First-principles data

transition-state theory on optB88-vdW//r2SCAN+rVV10 predicts that bis(tert-butylimido)bis(dimethylamido)molybdenum adsorbed on a full inhibitor layer of pyridine (bound by pyridine → C5H4N* + ½ H2; 4.6 per nm²), less one molecule per cell, on clean molybdenum (110) surface (slab cell with a surface area of 1.54 nm²) (remark: not checked against measurements; its electronic state is in doubt; with estimated vibrations) has an Arrhenius activation energy of molecular desorption at 250 °C of 1.04 eV, a log10 of the rate coefficient for molecular desorption in s⁻¹ at 150 °C of 7.3, a log10 of the rate coefficient for molecular desorption in s⁻¹ at 250 °C of 9.7 and a log10 of the rate coefficient for molecular desorption in s⁻¹ at 350 °C of 11.3.
scalar-relativistic ωB97M-V predicts that an isolated pair of neutral Ne and Re atoms (lowest electronic state found, relative to the separate atoms) (remark: not checked against measurements; lacks spin-orbit coupling, which matters here) has an energy relative to the separated atoms at R = 1.5 Å of 10.12 eV, an energy relative to the separated atoms at R = 1.6 Å of 7.196 eV, an energy relative to the separated atoms at R = 1.8 Å of 3.450 eV, an energy relative to the separated atoms at R = 2 Å of 1.791 eV, an energy relative to the separated atoms at R = 2.2 Å of 0.985 eV and an energy relative to the separated atoms at R = 2.4 Å of 0.552 eV.
rev-vdW-DF2//r2SCAN+rVV10 predicts that the removal of one surface atom as CO2(g) on 4H-SiC(0001), with one H on each top Si atom, after adsorbing 12.2 O per nm² (A = 0.98 nm² per surface cell) (remark: not checked against measurements; a rebuilt layer, which a real surface needn't reach; an upper bound; on the hexagonally stacked one of this polytype's two terraces) has a removal energy of the most easily removed site found, with surface species providing any ligands of 8.25 eV.
transition-state theory on rev-vdW-DF2//r2SCAN+rVV10 gives the etch step NF3(g) → F (on 2 Cu) + NF2 (on 3 Cu) (NF3 breaking its N-F bond) on clean (100) surface of copper (A = 1.01 nm² per surface cell) (remark: not checked against measurements) a log10 of the reaction rate per free site (s⁻¹) from the gas at 1 Torr and 25 °C of 1.8, a log10 of the reaction rate per free site (s⁻¹) from the gas at 1 Torr and 250 °C of 2.2, a log10 of the reaction rate per free site (s⁻¹) from the gas at 1 Torr and 600 °C of 2.6 and a log10 k (k in s⁻¹) at 25 °C, starting from the adsorbed state of 11.1.
transition-state theory with Eckart tunneling on PW6B95-D3(BJ)//ωB97X-D3(BJ) gives the reaction TiCl4(g) + SiH3N(CH3)2(g) → Ti(N(CH3)2)Cl3(g) + SiH3Cl(g) (ligand exchange) (remark: not checked against measurements) a log10 k_HPL at 100 °C (k in cm³/molecule/s) of -20.3, a log10 k_HPL at 200 °C (k in cm³/molecule/s) of -19.3, a log10 k_HPL at 300 °C (k in cm³/molecule/s) of -18.6 and a log10 k_HPL at 400 °C (k in cm³/molecule/s) of -18.1.
r2SCAN meta-GGA gives an O atom (bonded to 1 In and 2 Ga; 3.58 Å from the defect) at an O vacancy holding one H (charge +1; as H on metal; the missing O was bonded to 3 Ga; nearest metals Ga at 1.9 Å, Ga at 2.1 Å, Ga at 2.3 Å, In at 3.0 Å and Ga at 3.4 Å) in amorphous InGaO_x (In/Ga = 1/5) (remark: not checked against measurements; a learned potential made the glass; without the cell's charged background, about 0.2 eV higher per unit of positive charge; with the core hole its sign may differ) a ΔEB(O 1s, initial state) with respect to the pristine-film O average of 0.34 eV and an O 1s binding energy shift in the initial-state approximation, relative to the same atom without the defect of -0.01 eV.
rev-vdW-DF2 predicts that the reaction CNH2* → CNH* + H* on Co(0001) has a N–H distance in the transition state, breaking bond of 1.46 Å, a ν‡ (magnitude of the imaginary frequency, fixed slab) of 1309 cm⁻¹, a q_Bader(ads) at the TS of -0.53 e and a ZPVE correction to the forward barrier height of -0.18 eV.
ωB97M-V//ωB97X-D3(BJ) gives gaseous LaH(NHMe)2 (name: hydridobis(methylamido)lanthanum) a La 6s character of the excess-electron orbital in the relaxed anion of 38 %, a La 5d character of the excess-electron orbital in the relaxed anion of 22 %, a portion of the geometry-optimised anion's extra-electron orbital falling outside the shells occupied in the free atoms of 36 % and a r.m.s. radius of the attached electron's orbital in the geometry-optimised anion of 3.4 Å.
rev-vdW-DF2//r2SCAN+rVV10 predicts that the removal of one surface atom as H2O(g) on initially bare anatase TiO2(101), after adsorbing 7.8 HF per nm² (1.16 nm² cell) (remark: not checked against measurements; a rebuilt layer, which a real surface needn't reach; an upper bound) has a removal energy of the most easily removed site found, with surface species providing any ligands of 0.81 eV.
r2SCAN with semicore states predicts that an O atom (bonded to 1 In, 1 Ga and 2 Zn at 1.85 to 2.25 Å) in amorphous multicomponent oxide with In, Ga and Zn cations in a mole ratio of 3:1:2 (quenched structure 3, no defects) (remark: such values missed their lab check; a learned potential made the glass) has a nuclear quadrupole coupling constant C_Q of ¹⁷O of -2.79 MHz.
CCSD(T)//PBE0-D3(BJ) predicts that the gas-phase reaction NiHCl → Ni + HCl (remark: not checked against measurements; a ground state's spin is unsure; a large T1 diagnostic) has a ΔH_rxn at 298 K of 170.8 kJ/mol.
ωB97X-D3(BJ) predicts that gaseous Si(CF3)2 (name: bis(trifluoromethyl)silicon) has a central atom–ligand distance d(Si–C) of 1.967 Å and a θ_C-Si-C of 94 °.
ωB97M-V//PBE0-D3(BJ) predicts that the gas-phase reaction Y(NHtBu)3 → Y(NH2)(NHtBu)2 + Me2C=CH2 (remark: not checked against measurements) has a ΔH_rxn at 298 K of 63.8 kJ/mol, a ΔrG (298 K, 1 bar) of 3 kJ/mol, a ΔrG (500 K, 1 bar) of -41 kJ/mol and a ΔrG (700 K, 1 bar) of -85 kJ/mol.
LC-ωPBE-D3(BJ)/SMD//B3LYP-D4 predicts that Si–N bond cleavage by H3PO4 at Si(NH2)2-NH in the Si(NH2)2NH(SiH2NH) ring (silicon nitride cluster model) in aqueous solution (3 added explicit waters, c(etchant) = 1 mol/L, along the associative path) (remark: this method missed its lab check) has a G_rel of the reactant complex (RC) at 25 °C, with the infinitely separated reactants set to zero of -8.0 kJ/mol, a Gibbs energy of activation Δ‡G for TS1 measured from the isolated reactants (formation of the Si-O bond, 25 °C) of 6.3 kJ/mol, a ΔG of the first intermediate (adduct) vs. separated reactants at 25 °C of -39.3 kJ/mol, a ΔG(separated reactants → adduct Int2) at 25 °C of -97.4 kJ/mol, a G(TS3, Si-N breaking) − ΣG(isolated reactants) at 25 °C of -92.7 kJ/mol and a ΔG(separated reactants → product complex) at 25 °C of -170.0 kJ/mol.
r2SCAN with a full core hole predicts that an O atom (neighbours Ga at 1.86 Å (which has 4 O), Ga at 1.89 Å (5 O), Ga at 1.94 Å (5 O)) in Ga2O3 in the amorphous phase (no defects, quench #1, broadening = 1 eV, energy calibrated to expt. ZnO peak) (remark: such values missed their lab check; a learned potential made the glass) has an E_onset (O K-edge, σ = 0.25 Mb) of 533.14 eV, an O K-edge absorption centroid position in the 528–548 eV window of 538.72 eV, an oxygen K-edge absorption peak energy (1st of 3 peaks) of 535.1 eV, a photon energy of O K-edge absorption peak 2 of 3 of 537.0 eV and a position of the 3rd of 3 oxygen K-edge X-ray absorption peaks of 542.1 eV.
r2SCAN meta-GGA predicts that an In atom (bonded to 5 O; 3.10 Å from the defect) at interstitial H (charge -1; as H on metal; nearest metals Zn at 1.6 Å, In at 2.5 Å, Zn at 2.7 Å, Zn at 3.0 Å and In at 3.1 Å) in amorphous InGaZnO4 of low density (4.75 g/cm³) (remark: such values missed their lab check, which had only other elements; a learned potential made the glass; usually not the lowest form at this charge; includes a lasting rearrangement of the glass) has a ¹¹⁵In nuclear quadrupole coupling constant (C_Q) of -150 MHz and an asymmetry ηQ of the quadrupole coupling tensor of 0.42.
HSE06 on r2SCAN geometries gives a Zn atom (bonded to 4 O; 2.69 Å from the defect) (the lower in coupling of 2 such) at an O vacancy holding one H (charge +1; as H on metal; the missing O was bonded to 2 In and 1 Zn; nearest metals Zn at 1.8 Å, In at 2.1 Å, Zn at 2.7 Å, In at 2.7 Å and Zn at 2.9 Å) in amorphous InZnO_x (In/Zn = 1/3) (remark: such values missed their lab check; a learned potential made the glass; includes a lasting rearrangement of the glass) a ⁶⁷Zn NMR quadrupolar coupling parameter C_Q of -24.8 MHz.
detailed balance with unit sticking on optB88-vdW//rev-vdW-DF2 gives CH3CH2I* on Pt(111) (remark: the same calculation in rev-vdW-DF2 missed its lab check on binding energies) a log10 of the thermal desorption rate constant k_des in s⁻¹ at 200 °C of 4.1, a log10 of the thermal desorption rate constant k_des in s⁻¹ at 300 °C of 6.2 and a log10 of the thermal desorption rate constant k_des in s⁻¹ at 400 °C of 7.6.
transition-state theory on r2SCAN+rVV10 gives the reaction N-H* + SiMe(NMe2)3 → N-SiMe(NMe2)2* + HNMe2 (SiMe(NMe2)3 = tris(dimethylamino)(methyl)silane) on a-Si3N4 surface bearing 4.3 NH2 groups and 4.3 NH groups per nm² (10 Pa gas pressure, 1.16 nm² cell) (remark: this method missed its lab check on sticking probabilities; its edge-sharing tetrahedra may be unusually reactive; one patch of a glass that a learned potential made; the slab has a lower form) an activation energy for reaction out of the adsorbed state from the Arrhenius equation at 250 °C of 1.57 eV, a log₁₀ of the Arrhenius prefactor for the surface reaction starting from the adsorbed state, in s⁻¹, at 250 °C of 10.7, a decadic logarithm of the rate coefficient in s⁻¹ for reaction out of the adsorbed state at 250 °C of -4.4, a log10 of the reverse rate constant in s⁻¹ at 250 °C of -7.1 and a log10 of the reactive sticking probability at 250 °C of -16.1.
r2SCAN meta-GGA predicts that a Ge dangling bond with two Ge and one Si back-bond near the SiO2/Si0.25Ge0.75(001) interface, the Si0.25Ge0.75 relaxed (0.5 Å into the Si0.25Ge0.75 from interface 2, total charge 0, reaction: Ge• + H2O → Ge-OH + H) (remark: one path at one site in one model; the released atom ends up bonded, not free; not checked against measurements) has a ΔEIS vs. DB⁰ + H2O(g) of -0.20 eV, a transition-state energy relative to the isolated neutral dangling bond and gas-phase H2O of 1.20 eV and an energy of the reaction-path end point relative to the neutral dangling bond and H2O at infinite separation of 0.37 eV.
PBEsol + non-self-consistent spin-orbit coupling on rescaled r2SCAN geometries predicts that a freestanding 1.33 nm (100) film of elemental rhodium (Rh) in Fm-3m, No. 225 (7 monolayers, 300 K, transport along [001]) (remark: not checked against measurements) has a ballistic conductance per unit width at E − EF = -0.2 eV of 31.8 G₀/nm, a ballistic conductance per unit width at E − EF = -0.1 eV of 31.7 G₀/nm, a ballistic conductance per unit width at E − EF = +0.1 eV of 30.9 G₀/nm and a ballistic conductance per unit width at E − EF = +0.2 eV of 31.1 G₀/nm.
ωB97M-V//ωB97X-D3(BJ) predicts that the gas-phase dissociation HfCp2Me2 → HfCpMe2 + Cp (remark: not checked against measurements) has an energy required to break the bond at T = 0 K of 4.53 eV.
r2SCAN + Boltzmann transport with a constant mean free path predicts that BaAu in Pnma (r2SCAN structure, axes b < c < a) (remark: not checked against measurements) has an orbital contribution to the transverse MR ratio (3-axis avg., B·λ = 100 T·nm) of 2.4 %, an orbital contribution to the transverse MR ratio (3-axis avg., B·λ = 1000 T·nm) of 80 %, an orbital magnetoresistance with field parallel to current (average of three axes, B times mean free path = 100 T nm) of 1.3 % and an orbital magnetoresistance with field parallel to current (average of three axes, B times mean free path = 1000 T nm) of 28 %.
scalar-relativistic MP2 predicts that an isolated pair of neutral Cl and Ta atoms (lowest electronic state found, spin-unrestricted) (remark: unlike r2SCAN's) has a difference between the numbers of majority- and minority-spin electrons at 0.7 Å of 0.00, a difference between the numbers of majority- and minority-spin electrons at 1.3 Å of 2, a difference between the numbers of majority- and minority-spin electrons at 1.4 Å of 2, a difference between the numbers of majority- and minority-spin electrons at 1.5 Å of 2 and a difference between the numbers of majority- and minority-spin electrons at 1.6 Å of 2.